binary-encounter-Bethe (BEB) theory on Hartree-Fock orbitals with an ωB97M-V threshold run on gaseous SiCpH2, name: (cyclopentadienyl)dihydridosilicon (remark: not checked against measurements) finished: total electron-impact ionization cross section Q_ion(8 eV) = 0.0740 Å², total electron-impact ionization cross section Q_ion(10 eV) = 0.590 Å², total electron-impact ionization cross section Q_ion(12 eV) = 1.42 Å², total electron-impact ionization cross section Q_ion(15 eV) = 3.00 Å², total electron-impact ionization cross section Q_ion(20 eV) = 6.19 Å², total electron-impact ionization cross section Q_ion(30 eV) = 10.9 Å²
binary-encounter-Bethe (BEB) theory on Hartree-Fock orbitals with an ωB97M-V threshold run on gaseous OsMe, name: methylosmium (remark: not checked against measurements; Hartree-Fock's electronic state may differ from DFT's) finished: total electron-impact ionization cross section Q_ion(8 eV) = 0.0312 Å², total electron-impact ionization cross section Q_ion(10 eV) = 0.570 Å², total electron-impact ionization cross section Q_ion(12 eV) = 1.27 Å², total electron-impact ionization cross section Q_ion(15 eV) = 2.61 Å², total electron-impact ionization cross section Q_ion(20 eV) = 4.80 Å², total electron-impact ionization cross section Q_ion(30 eV) = 7.44 Å²